Calculated properties

[optB88-vdW] GeTe in R-3m, #166: N(E) within ~0.4 eV of EF = 0.108 states/eV per atom
[DFT (r2SCAN)] Cd2Pb4Se5Te in P-3m1, #164: electron band mass = 0.17 m₀